Relaxed structures from a DFT study of interstitial H in amorphous Ga-Sn-Zn oxide (Ga:Sn:Zn = 1:2:4)

They can include metastable forms and reference structures, such as a clean host or a free molecule. Learned potentials proposed many of the starting structures, and made any amorphous part.

A periodic cell (Ga10HO95Sn20Zn40, charge +1), relaxed in r2SCAN:
166
Lattice="12.7507 0 0 0 12.7507 0 0 0 12.7507" pbc="T T T"
O 4.313 12.061 0.026
O 7.276 6.613 0.083
Sn 9.241 6.718 0.154
Zn 0.795 8.71 0.239
O 4.067 7.035 0.392
O 0.199 2.032 0.575
Ga 3.754 0.902 0.718
Zn 8.63 0.688 0.815
O 2.256 9.87 0.78
Ga 5.646 10.906 0.76
Zn 10.932 11.011 0.827
O 10.124 2.014 0.924
O 10.948 7.554 0.87
Zn 0.762 0.212 0.987
O 2.439 4.184 0.957
O 10.098 4.973 0.988
Sn 4.174 5.154 1.037
O 7.143 9.602 1.227
Zn 6.667 3.266 1.278
Sn 12.062 5.8 1.264
O 5.013 1.977 1.504
Zn 3.587 8.535 1.452
O 0.816 7.12 1.567
O 6.674 12.164 1.724
O 12.39 11.702 1.88
O 2.458 0.335 1.952
O 5.976 4.899 1.954
Zn 6.782 6.747 1.979
Zn 11.721 2.454 2.074
O 4.563 10.145 2.069
O 7.637 1.847 2.171
O 8.745 6.963 2.319
O 9.909 9.9 2.26
Zn 2.803 11.104 2.27
O 12.55 4.229 2.526
Sn 8.145 10.837 2.459
O 9.256 12.53 2.548
Zn 9.316 5.106 2.849
Zn 1.867 4.315 2.892
Sn 5.987 0.939 3.005
O 3.612 5.364 2.962
Sn 10.351 8.124 3.012
O 11.093 6.209 3.317
O 3.021 8.136 3.278
O 12.288 8.902 3.268
Ga 12.628 10.781 3.433
Sn 1.139 7.677 3.521
Sn 9.059 1.528 3.719
O 11.085 1.794 3.734
O 6.071 7.406 3.714
O 4.508 12.575 3.721
Zn 2.875 0.953 3.821
O 8.751 3.603 3.756
H 6.309 8.347 3.786
Zn 5.229 10.736 3.811
O 1.729 10.761 3.885
Zn 4.608 4 3.96
O 2.781 3.036 4.131
Zn 4.134 6.847 4.118
O 7.144 10.438 4.115
O 1.124 5.814 4.222
O 5.662 2.492 4.291
Sn 12.112 4.986 4.644
O 7.309 0.585 4.678
O 9.835 8.571 4.914
O 11.802 11.351 4.932
O 4.354 9.763 5.193
O 1.87 0.877 5.447
O 0.182 3.28 5.4
O 4.855 5.461 5.396
O 1.396 8.307 5.462
Ga 11.24 2.226 5.563
Zn 8.671 4.24 5.595
Zn 6.575 6.536 5.561
O 10.622 4.048 5.734
O 8.432 6.22 5.717
Sn 2.432 9.98 5.689
Zn 7.522 11.558 5.693
O 9.462 1.516 5.768
Ga 6.462 1.981 5.884
Zn 10.616 10.202 5.875
Zn 0.405 12.429 5.851
Sn 2.046 2.779 6.029
O 11.768 6.278 6.225
O 7.157 3.561 6.54
Sn 9.89 7.37 6.579
O 11.81 0.812 6.742
O 4.081 2.761 6.788
O 9.12 11.12 6.829
Zn 0.321 7.584 6.855
O 5.699 7.664 6.926
Ga 5.129 9.439 6.864
O 1.458 11.19 6.862
Ga 4.244 4.674 6.956
Zn 9.817 0.142 7.141
O 11.386 8.78 7.074
O 6.533 10.559 7.053
O 2.379 4.702 7.181
O 5.999 0.864 7.265
Zn 11.304 4.77 7.621
O 3.421 9.562 7.599
O 1.221 2.453 7.914
O 9.834 5.953 8.12
O 8.866 8.402 8.17
Ga 12.386 1.564 8.314
O 11.127 2.929 8.304
Zn 7.158 4.315 8.318
O 5.353 5.159 8.332
Ga 7.853 10.047 8.273
Sn 4.588 1.529 8.438
O 1.075 7.673 8.601
Zn 2.419 11.206 8.568
Zn 12.025 9.303 8.783
Sn 5.808 7.104 8.854
O 3.151 0.245 9.046
O 9.902 0.598 9.094
Sn 1.756 4.062 9.071
O 12.564 5.042 9.219
O 6.519 8.955 9.259
Ga 9.741 2.412 9.376
O 8.077 3.081 9.391
Zn 2.511 8.751 9.382
O 0.289 0.383 9.549
O 3.48 2.901 9.501
O 0.808 10.296 9.479
O 7.906 11.311 9.649
O 7.353 6.112 9.744
Sn 9.286 7.036 9.708
O 10.864 10.634 9.899
O 4.271 7.668 9.973
O 11.377 7.725 10.078
O 5.619 1.328 10.265
O 2.188 5.511 10.343
Sn 0.456 6.708 10.264
Zn 5.106 9.625 10.347
O 3.372 10.346 10.265
Sn 1.994 1.125 10.471
O 0.976 2.867 10.609
Sn 9.503 12.03 10.64
Zn 11.362 4.557 10.789
Sn 12.604 11.439 10.779
Zn 6.473 12.287 10.76
Zn 7.285 2.187 10.895
O 10.458 2.897 11.038
Zn 4.418 3.006 11.207
O 9.732 5.687 11.169
Zn 3.305 6.749 11.385
O 1.58 7.89 11.388
O 9.01 8.242 11.407
Zn 10.742 9.171 11.401
O 8.121 0.537 11.641
Zn 6.746 5.274 11.555
O 6.165 10.579 11.705
O 11.214 12.611 11.697
O 1.424 12.351 11.795
O 4.888 4.678 11.902
O 3.111 1.825 12.014
Zn 2.885 10.912 12.01
O 12.628 5.272 12.13
Zn 7.829 9.627 12.141
Zn 11.435 1.666 12.184
O 7.481 3.547 12.272
O 12.233 10.005 12.281
Zn 1.231 3.531 12.437
O 9.359 10.863 12.352
Zn 9.371 3.48 12.655

A periodic cell (Ga10HO95Sn20Zn40, charge +1), relaxed in HSE06:
166
Lattice="12.7507 0 0 0 12.7507 0 0 0 12.7507" pbc="T T T"
O 4.294 12.035 0.046
O 7.3 6.611 0.094
Sn 9.251 6.726 0.158
Zn 0.785 8.704 0.226
O 4.04 7.018 0.391
O 0.185 2.017 0.583
Ga 3.754 0.885 0.722
Zn 8.624 0.7 0.824
O 2.255 9.854 0.764
Ga 5.652 10.909 0.761
Zn 10.938 10.974 0.836
O 10.111 2.024 0.919
O 10.94 7.544 0.892
Zn 0.757 0.206 1.005
O 2.462 4.151 0.966
O 10.089 4.985 0.99
Sn 4.166 5.149 1.037
O 7.157 9.632 1.214
Zn 6.643 3.243 1.263
Sn 12.049 5.798 1.29
O 5.019 1.946 1.505
Zn 3.577 8.526 1.456
O 0.791 7.119 1.582
O 6.67 12.165 1.736
O 5.965 4.889 1.931
O 12.393 11.677 1.888
O 2.459 0.328 1.956
Zn 6.798 6.708 1.993
Zn 11.704 2.464 2.074
O 4.57 10.13 2.059
O 7.632 1.845 2.191
O 8.752 6.963 2.33
O 9.894 9.887 2.276
Zn 2.807 11.092 2.25
O 12.537 4.236 2.546
Sn 8.144 10.843 2.458
O 9.237 12.531 2.558
Zn 9.329 5.099 2.849
Zn 1.868 4.316 2.894
Sn 5.992 0.933 3.01
O 3.618 5.355 2.957
Sn 10.344 8.116 3.022
O 11.091 6.207 3.326
O 3.007 8.119 3.278
O 12.279 8.889 3.279
Ga 12.637 10.766 3.441
Sn 1.132 7.678 3.518
Sn 9.052 1.527 3.727
O 11.072 1.789 3.73
O 6.075 7.392 3.722
O 4.517 12.574 3.717
Zn 2.884 0.952 3.831
O 8.759 3.594 3.756
H 6.314 8.328 3.784
Zn 5.232 10.732 3.797
O 1.738 10.743 3.877
Zn 4.591 3.99 3.986
O 2.77 3.044 4.147
Zn 4.133 6.833 4.111
O 7.152 10.439 4.104
O 1.105 5.83 4.223
O 5.644 2.471 4.294
O 7.31 0.588 4.681
Sn 12.111 4.989 4.65
O 9.837 8.544 4.921
O 11.825 11.329 4.943
O 4.358 9.77 5.191
O 1.858 0.899 5.442
O 0.184 3.295 5.408
O 4.848 5.455 5.408
O 1.398 8.325 5.447
Ga 11.24 2.226 5.552
Zn 8.674 4.233 5.59
Zn 6.57 6.538 5.57
O 10.63 4.045 5.727
Sn 2.445 9.978 5.672
Zn 7.536 11.542 5.686
O 9.471 1.507 5.758
O 8.427 6.212 5.758
Ga 6.449 1.962 5.881
Zn 10.61 10.191 5.867
Zn 0.411 12.43 5.859
Sn 2.04 2.787 6.032
O 11.755 6.275 6.224
O 7.169 3.525 6.533
Sn 9.887 7.362 6.591
O 11.819 0.827 6.744
O 4.053 2.772 6.795
Zn 0.305 7.6 6.821
O 9.129 11.126 6.823
O 1.512 11.207 6.839
O 5.708 7.668 6.937
Ga 5.14 9.438 6.853
Ga 4.236 4.679 6.97
O 11.375 8.772 7.075
O 6.545 10.55 7.051
Zn 9.821 0.151 7.15
O 2.379 4.711 7.199
O 5.947 0.873 7.265
Zn 11.303 4.771 7.627
O 3.434 9.559 7.577
O 1.228 2.474 7.916
O 9.848 5.97 8.136
O 8.87 8.397 8.18
Ga 12.401 1.583 8.308
O 11.134 2.933 8.313
Zn 7.153 4.284 8.301
O 5.383 5.176 8.311
Ga 7.855 10.042 8.276
Sn 4.565 1.545 8.446
O 1.084 7.709 8.562
Zn 2.415 11.224 8.571
Zn 12.019 9.327 8.773
Sn 5.827 7.108 8.854
O 3.126 0.283 9.067
O 9.878 0.609 9.102
Sn 1.776 4.063 9.078
O 12.573 5.052 9.233
Zn 2.575 8.735 9.301
O 6.515 8.956 9.252
Ga 9.756 2.422 9.39
O 8.096 3.096 9.398
O 3.522 2.958 9.48
O 0.79 10.339 9.462
O 0.274 0.414 9.567
Sn 9.282 7.037 9.716
O 7.922 11.3 9.653
O 7.356 6.14 9.762
O 10.862 10.652 9.891
O 4.283 7.657 9.96
O 11.386 7.729 10.065
O 5.625 1.327 10.241
Sn 0.468 6.741 10.192
O 3.369 10.334 10.243
O 2.179 5.541 10.306
Zn 5.109 9.621 10.354
Sn 1.972 1.117 10.5
O 1.027 2.88 10.615
Sn 9.504 12.038 10.638
Zn 6.488 12.291 10.739
Zn 11.379 4.586 10.816
Sn 12.591 11.449 10.773
Zn 7.29 2.182 10.881
O 10.474 2.917 11.041
Zn 4.397 3.012 11.21
O 9.748 5.711 11.179
Zn 3.284 6.765 11.379
O 1.546 7.87 11.381
O 9.017 8.239 11.409
Zn 10.735 9.188 11.371
O 8.128 0.533 11.636
Zn 6.745 5.274 11.577
O 6.159 10.591 11.699
O 11.208 12.617 11.677
O 1.408 12.342 11.79
O 4.889 4.67 11.92
O 3.132 1.786 12
Zn 2.875 10.903 11.991
Zn 7.836 9.646 12.13
Zn 11.417 1.664 12.192
O 12.627 5.208 12.204
O 7.478 3.534 12.27
O 12.227 10.011 12.262
O 9.377 10.862 12.334
Zn 1.185 3.555 12.469
Zn 9.371 3.494 12.645

A periodic cell (Ga10HO95Sn20Zn40, net moment 1 μB), relaxed in r2SCAN:
166
Lattice="12.7507 0 0 0 12.7507 0 0 0 12.7507" pbc="T T T"
O 4.279 11.987 0.09
O 7.267 6.623 0.218
Sn 9.24 6.707 0.206
Zn 0.812 8.704 0.305
O 4.058 7.027 0.406
O 0.198 2.015 0.568
Ga 3.741 0.868 0.72
Zn 8.641 0.654 0.832
Ga 5.646 10.889 0.774
Zn 10.962 11.036 0.841
O 10.121 2.005 0.933
O 2.485 4.109 0.95
O 10.982 7.532 0.855
O 2.196 9.935 0.923
Zn 0.787 0.181 0.994
O 10.076 4.97 1.037
Sn 4.183 5.153 1.074
Zn 6.644 3.175 1.291
Sn 12.064 5.781 1.296
O 7.239 9.446 1.286
O 5.098 1.83 1.436
Zn 3.521 8.552 1.416
O 0.83 7.091 1.603
O 6.767 12.074 1.683
O 2.43 0.407 1.945
O 12.385 11.73 1.908
Zn 6.88 7.521 1.967
Zn 11.734 2.433 2.08
O 5.822 4.651 2.104
O 4.68 10.018 2.079
O 7.633 1.772 2.211
O 9.987 9.886 2.248
O 8.793 7.032 2.366
O 12.568 4.214 2.543
Sn 8.236 10.823 2.462
Zn 3.123 11.241 2.514
O 9.309 12.525 2.581
Zn 1.865 4.307 2.892
Zn 9.22 5.151 2.878
O 3.497 5.437 2.943
Sn 5.968 0.799 3.008
Sn 10.419 8.133 3.047
O 11.102 6.2 3.329
O 3.045 8.193 3.296
O 12.348 8.9 3.277
Ga 12.704 10.784 3.429
Sn 1.191 7.66 3.551
O 4.39 12.521 3.575
Sn 9.046 1.524 3.736
O 11.074 1.826 3.746
O 6 7.6 3.685
Zn 5.602 9.579 3.737
Zn 2.933 1.067 3.806
O 8.719 3.608 3.761
Zn 4.748 4.042 3.831
O 1.783 10.796 3.901
Zn 4.218 6.836 4.022
O 2.816 3.097 4.139
O 7.332 10.38 4.134
O 5.561 2.365 4.274
O 1.103 5.82 4.282
O 7.3 0.537 4.687
Sn 12.095 4.989 4.671
O 9.892 8.569 4.942
O 11.863 11.331 4.939
O 4.426 9.848 5.233
O 4.941 5.443 5.334
O 1.881 0.929 5.422
O 0.176 3.298 5.439
Zn 6.609 6.736 5.381
O 1.423 8.34 5.486
Ga 11.235 2.233 5.577
Zn 8.632 4.256 5.595
O 8.425 6.241 5.735
Sn 2.491 10.008 5.665
Zn 7.527 11.535 5.69
O 9.471 1.495 5.775
O 10.596 4.053 5.755
Zn 0.448 12.454 5.833
Ga 6.388 1.923 5.859
Zn 10.646 10.216 5.884
Sn 2.073 2.819 6.02
O 11.762 6.281 6.263
O 7.147 3.478 6.507
Sn 9.889 7.37 6.608
O 11.829 0.815 6.748
O 4.119 2.76 6.791
O 1.522 11.227 6.846
Ga 4.317 4.677 6.885
Zn 0.327 7.607 6.852
O 5.743 7.694 6.917
Ga 5.155 9.469 6.905
O 9.151 11.112 6.851
O 11.384 8.78 7.109
O 6.571 10.574 7.083
Zn 9.831 0.134 7.153
O 2.441 4.707 7.18
O 5.978 0.824 7.274
Zn 11.301 4.773 7.648
O 3.436 9.57 7.609
O 1.248 2.467 7.915
O 9.825 5.954 8.155
O 8.851 8.397 8.215
Ga 12.416 1.575 8.312
O 11.137 2.926 8.319
Zn 7.12 4.221 8.27
O 5.411 5.172 8.291
Ga 7.857 10.049 8.313
Sn 4.597 1.533 8.453
O 1.093 7.672 8.606
Zn 2.416 11.215 8.566
Sn 5.841 7.117 8.836
Zn 12.015 9.301 8.809
O 3.147 0.258 9.052
O 9.902 0.593 9.113
Sn 1.802 4.062 9.069
O 12.58 5.04 9.24
Zn 2.576 8.724 9.307
O 6.457 8.998 9.284
Ga 9.749 2.408 9.392
O 8.095 3.114 9.409
O 3.536 2.94 9.501
O 0.798 10.304 9.465
O 0.286 0.387 9.563
Sn 9.271 7.028 9.748
O 7.936 11.294 9.697
O 7.336 6.187 9.848
O 4.264 7.631 9.947
O 10.856 10.605 9.972
O 11.391 7.704 10.093
O 3.362 10.357 10.241
O 5.652 1.31 10.257
O 2.203 5.514 10.347
Sn 0.483 6.709 10.27
Sn 1.995 1.097 10.492
Zn 5.082 9.536 10.531
O 1.022 2.864 10.609
Sn 9.518 12.043 10.682
Zn 11.367 4.566 10.811
Sn 12.615 11.427 10.794
Zn 6.508 12.302 10.757
Zn 7.274 2.225 10.915
O 10.454 2.908 11.054
Zn 4.391 3.052 11.242
O 9.73 5.691 11.211
Zn 3.324 6.732 11.4
O 1.571 7.875 11.44
O 9.046 8.253 11.459
Zn 10.819 9.091 11.451
O 8.142 0.58 11.635
Zn 6.734 5.327 11.633
O 11.239 12.609 11.712
O 6.243 10.605 11.753
O 1.454 12.302 11.793
O 4.884 4.724 11.907
O 3.159 1.778 11.985
Zn 2.886 10.794 12.067
Zn 11.429 1.672 12.193
O 12.633 5.228 12.17
H 4.077 9.312 12.152
Zn 7.892 9.654 12.162
O 7.472 3.571 12.304
O 12.252 10.003 12.312
Zn 1.219 3.53 12.453
O 9.318 10.971 12.465
Zn 9.36 3.478 12.69

A periodic cell (Ga10HO95Sn20Zn40, net moment 1 μB), relaxed in HSE06:
166
Lattice="12.7507 0 0 0 12.7507 0 0 0 12.7507" pbc="T T T"
O 4.261 11.963 0.122
O 7.298 6.616 0.239
Sn 9.257 6.716 0.21
Zn 0.806 8.697 0.291
O 4.031 7.032 0.413
O 0.177 2.008 0.577
Ga 3.744 0.859 0.717
Zn 8.632 0.665 0.837
Ga 5.649 10.883 0.777
Zn 10.972 10.999 0.849
O 10.101 2.023 0.929
O 2.515 4.08 0.947
O 10.983 7.524 0.876
O 2.202 9.908 0.902
Zn 0.777 0.188 1.022
O 10.069 4.982 1.039
Sn 4.167 5.173 1.086
Zn 6.616 3.156 1.277
Sn 12.055 5.784 1.325
O 7.256 9.458 1.287
O 5.109 1.797 1.432
Zn 3.503 8.543 1.453
O 0.814 7.088 1.625
O 6.768 12.064 1.69
O 2.433 0.417 1.944
O 12.39 11.708 1.917
Zn 6.912 7.544 1.981
Zn 11.708 2.455 2.079
O 5.784 4.625 2.099
O 4.691 10.001 2.075
O 7.624 1.77 2.226
O 9.979 9.877 2.266
O 8.811 7.041 2.377
Sn 8.24 10.826 2.462
Zn 3.134 11.241 2.5
O 12.563 4.224 2.563
O 9.293 12.527 2.585
Zn 1.865 4.305 2.894
Zn 9.229 5.15 2.873
O 3.48 5.451 2.941
Sn 5.972 0.788 3.006
Sn 10.422 8.129 3.06
O 11.102 6.197 3.342
O 3.034 8.186 3.326
O 12.345 8.891 3.292
Ga 12.716 10.774 3.438
Sn 1.185 7.66 3.558
O 4.397 12.517 3.563
Sn 9.038 1.523 3.738
O 11.058 1.822 3.739
O 6.003 7.593 3.689
Zn 5.608 9.575 3.74
Zn 2.946 1.068 3.816
O 8.729 3.602 3.755
Zn 4.739 4.033 3.833
O 1.796 10.786 3.895
Zn 4.22 6.826 4.032
O 7.343 10.378 4.124
O 2.813 3.108 4.153
O 5.536 2.338 4.271
O 1.084 5.838 4.298
O 7.297 0.536 4.681
Sn 12.096 4.991 4.682
O 11.883 11.316 4.948
O 9.899 8.545 4.951
O 4.432 9.846 5.238
O 4.941 5.428 5.339
O 1.873 0.951 5.42
O 0.18 3.309 5.44
Zn 6.613 6.734 5.388
O 1.423 8.361 5.479
Ga 11.235 2.23 5.562
Zn 8.635 4.248 5.585
O 10.606 4.047 5.748
Sn 2.507 10.008 5.651
Zn 7.536 11.527 5.682
O 9.477 1.484 5.759
Ga 6.368 1.901 5.849
O 8.427 6.234 5.765
Zn 0.456 12.455 5.842
Zn 10.646 10.206 5.879
Sn 2.071 2.827 6.022
O 11.751 6.276 6.268
O 7.158 3.436 6.489
Sn 9.892 7.362 6.62
O 11.835 0.831 6.748
O 4.096 2.761 6.804
Zn 0.315 7.62 6.826
O 9.16 11.117 6.847
O 1.567 11.237 6.822
Ga 4.317 4.67 6.89
O 5.743 7.691 6.921
Ga 5.17 9.467 6.905
O 11.379 8.773 7.11
O 6.586 10.566 7.078
Zn 9.833 0.144 7.161
O 2.446 4.71 7.187
O 5.926 0.82 7.258
O 3.456 9.583 7.601
Zn 11.296 4.771 7.657
O 1.248 2.491 7.915
Zn 7.117 4.171 8.244
O 9.835 5.968 8.17
O 8.866 8.392 8.219
Ga 12.421 1.597 8.305
O 11.135 2.93 8.335
O 5.444 5.176 8.268
Ga 7.877 10.045 8.299
Sn 4.585 1.529 8.466
O 1.104 7.711 8.577
Zn 2.413 11.225 8.567
Sn 5.859 7.109 8.828
Zn 12.018 9.326 8.8
O 3.12 0.285 9.068
O 9.875 0.601 9.121
Sn 1.822 4.064 9.067
O 6.465 8.99 9.248
O 12.589 5.05 9.253
Zn 2.637 8.707 9.255
Ga 9.753 2.413 9.411
O 8.1 3.117 9.419
O 3.58 2.987 9.478
O 0.786 10.353 9.456
O 0.266 0.423 9.579
O 7.958 11.263 9.704
Sn 9.271 7.032 9.754
O 7.34 6.221 9.868
O 4.283 7.613 9.926
O 10.858 10.625 9.96
O 11.402 7.708 10.08
O 5.676 1.254 10.206
Sn 0.496 6.738 10.204
O 2.202 5.536 10.309
O 3.364 10.322 10.265
Sn 1.973 1.095 10.509
Zn 5.106 9.562 10.473
O 1.08 2.883 10.617
Sn 9.518 12.046 10.681
Zn 6.524 12.28 10.728
Zn 11.382 4.592 10.837
Sn 12.601 11.444 10.789
Zn 7.25 2.205 10.902
O 10.464 2.928 11.057
O 9.742 5.712 11.219
Zn 4.277 3.143 11.264
Zn 3.319 6.747 11.392
O 1.543 7.843 11.436
Zn 10.811 9.115 11.414
O 9.053 8.248 11.46
O 8.148 0.568 11.632
Zn 6.741 5.332 11.65
O 11.229 12.617 11.695
O 6.229 10.594 11.754
O 1.427 12.317 11.79
O 4.875 4.765 11.927
O 3.188 1.741 11.96
H 4.054 9.228 12.138
Zn 2.856 10.824 12.066
Zn 11.403 1.671 12.205
O 12.624 5.171 12.242
Zn 7.897 9.664 12.159
O 7.453 3.555 12.295
O 12.25 10.01 12.29
O 9.341 10.957 12.445
Zn 1.172 3.55 12.491
Zn 9.348 3.495 12.675

A periodic cell (Ga10HO95Sn20Zn40, charge -1), relaxed in r2SCAN:
166
Lattice="12.7507 0 0 0 12.7507 0 0 0 12.7507" pbc="T T T"
O 4.219 11.953 0.112
O 7.258 6.62 0.228
Sn 9.226 6.721 0.215
Zn 0.812 8.71 0.329
O 3.966 6.921 0.432
O 0.192 2.009 0.577
Ga 3.726 0.852 0.717
Ga 5.617 10.848 0.719
Zn 8.65 0.633 0.813
O 10.125 1.998 0.939
O 10.976 7.532 0.854
O 2.204 9.922 0.912
Zn 10.954 11.049 0.852
Zn 0.787 0.175 0.986
O 2.48 4.009 0.99
O 10.055 4.98 1.051
Sn 4.163 5.072 1.08
Zn 6.647 3.158 1.289
Sn 12.046 5.769 1.319
Zn 3.585 8.564 1.339
O 7.247 9.433 1.255
O 5.099 1.809 1.417
O 0.813 7.072 1.605
O 6.736 12.051 1.678
O 12.38 11.741 1.915
O 2.416 0.416 1.954
Zn 6.872 7.541 1.958
Zn 11.739 2.418 2.088
O 5.818 4.622 2.114
O 4.696 10.024 2.098
O 7.631 1.751 2.201
O 9.979 9.889 2.241
O 8.786 7.046 2.37
Sn 8.218 10.82 2.433
Zn 3.122 11.22 2.471
O 12.549 4.207 2.581
O 9.303 12.516 2.58
Zn 1.85 4.285 2.909
Zn 9.195 5.166 2.885
Sn 5.961 0.772 2.993
O 3.493 5.392 2.957
Sn 10.424 8.142 3.039
O 11.091 6.208 3.332
O 3.063 8.185 3.255
O 12.357 8.905 3.26
Ga 12.73 10.786 3.421
Sn 1.212 7.667 3.529
O 4.377 12.516 3.579
Sn 9.041 1.514 3.728
O 11.071 1.812 3.748
O 8.716 3.604 3.746
O 6.01 7.591 3.686
Zn 5.612 9.58 3.728
Zn 2.922 1.05 3.814
Zn 4.747 4.022 3.846
O 1.803 10.804 3.898
Zn 4.227 6.824 3.971
O 7.349 10.36 4.124
O 2.81 3.083 4.152
O 5.564 2.344 4.266
O 1.101 5.835 4.288
O 7.303 0.516 4.683
Sn 12.095 5.003 4.673
O 9.893 8.569 4.934
O 11.903 11.322 4.94
O 4.444 9.855 5.221
O 4.94 5.448 5.335
O 1.874 0.932 5.436
O 0.172 3.311 5.446
Zn 6.601 6.725 5.386
O 1.418 8.364 5.461
Ga 11.232 2.244 5.571
Zn 8.633 4.245 5.582
O 10.593 4.067 5.747
O 8.424 6.236 5.73
Sn 2.507 10.019 5.662
Zn 7.572 11.494 5.687
O 9.46 1.528 5.77
Ga 6.403 1.893 5.842
Zn 10.643 10.23 5.849
Zn 0.46 12.444 5.859
Sn 2.064 2.823 6.026
O 11.753 6.296 6.266
O 7.146 3.459 6.482
Sn 9.873 7.381 6.606
O 11.832 0.828 6.737
O 4.105 2.773 6.778
Zn 0.316 7.641 6.828
O 9.194 11.157 6.778
Ga 4.307 4.691 6.886
O 5.795 7.698 6.943
Ga 5.163 9.454 6.885
O 1.567 11.24 6.868
Zn 9.835 0.156 7.143
O 11.363 8.79 7.101
O 6.592 10.541 7.096
O 2.436 4.721 7.189
O 5.963 0.831 7.277
Zn 11.294 4.793 7.647
O 3.446 9.529 7.564
O 1.247 2.48 7.919
Zn 7.118 4.208 8.237
O 9.811 5.972 8.156
O 8.822 8.407 8.238
Ga 12.414 1.583 8.306
O 11.147 2.944 8.307
O 5.432 5.167 8.273
Sn 4.575 1.561 8.434
Ga 7.759 9.996 8.416
O 1.123 7.685 8.562
Zn 2.438 11.19 8.61
Zn 11.959 9.352 8.792
Sn 5.826 7.114 8.864
O 3.149 0.28 9.056
O 9.927 0.615 9.102
Sn 1.805 4.07 9.083
O 12.564 5.059 9.242
Zn 2.644 8.704 9.254
Ga 9.77 2.426 9.393
O 8.126 3.153 9.389
O 6.411 8.986 9.399
O 0.278 0.39 9.549
O 3.545 2.979 9.488
O 0.745 10.313 9.453
O 7.944 11.357 9.648
Sn 9.254 7.036 9.758
O 7.326 6.195 9.877
O 4.192 7.532 9.885
O 10.819 10.605 9.997
O 11.381 7.719 10.068
O 5.662 1.392 10.239
Sn 0.485 6.753 10.209
O 3.352 10.325 10.224
O 2.163 5.516 10.373
Sn 1.978 1.092 10.495
O 1.019 2.864 10.61
Sn 9.512 12.072 10.676
Zn 6.516 12.392 10.721
Zn 11.377 4.594 10.829
Zn 5.054 9.47 10.766
Sn 12.599 11.43 10.797
Zn 7.306 2.288 10.902
O 10.463 2.93 11.055
Zn 4.444 2.983 11.221
O 9.741 5.717 11.222
Zn 3.287 6.763 11.417
O 1.523 7.875 11.45
O 9.044 8.28 11.47
Zn 10.837 9.071 11.459
O 8.18 0.653 11.601
Zn 6.709 5.329 11.653
O 6.343 10.786 11.738
O 11.237 12.633 11.692
O 1.42 12.318 11.795
O 4.9 4.647 11.929
O 3.167 1.753 11.967
Zn 2.857 10.764 12.033
Zn 7.896 9.711 12.137
Zn 11.432 1.688 12.191
O 12.619 5.153 12.234
O 7.494 3.59 12.319
H 4.585 9.125 12.341
O 12.235 10.014 12.326
Zn 1.2 3.537 12.46
O 9.295 11.058 12.506
Zn 9.373 3.478 12.709
